First-principles data

crystal & space group & system & functional & work function [eV] \\
\hline
Ba3Ge4 & Immm & (100) surface, 10.6 Å film & HSE06 & 2.53 \\